Simulation summary

r2SCAN meta-GGA run on Sr₂Ag₃ZnAl₄ (P-4m2, #115) finished: reflectance at 450 nm = 58 %, reflectance at 550 nm = 71 %, reflectance at 633 nm = 67 %, reflectance at 650 nm = 67 %
r2SCAN meta-GGA run on PdCuZnIn (F-43m, #216) finished: reflectance at 450 nm = 45 %, reflectance at 550 nm = 33 %, reflectance at 633 nm = 87 %, reflectance at 650 nm = 91 %
r2SCAN meta-GGA run on Zr₂Co₂Pt (P4/mbm, #127) finished: reflectance at 450 nm = 54 %, reflectance at 550 nm = 54 %, reflectance at 633 nm = 56 %, reflectance at 650 nm = 57 %
r2SCAN meta-GGA run on La₃Rh₄Zn₄ (Immm, #71) finished: reflectance at 450 nm = 58 %, reflectance at 550 nm = 60 %, reflectance at 633 nm = 61 %, reflectance at 650 nm = 61 %